We ran HSE06+D3 on LiBTe2 (I-42d) and found that its net magnetic moment is 0.00 μB per atom.